Formula  Space group  Method  Result
CuMn₄Zr  No. 216  HSE06  electronic DOS in a window of about ±0.4 eV centered on the Fermi energy 0.684 states/eV per atom
PtIr₃Nd₂  No. 166  PBEsol+SOC  electronic DOS in a window of about ±0.4 eV centered on the Fermi energy 2.390 states/eV per atom; highest spin moment of any atom 2.961 μ_B; largest magnitude of the atomic orbital moment μ_L 2.172 μ_B; formation energy referenced to the Fd3̄m phases of NdPt₂ and NdIr₂ 8.715 meV per atom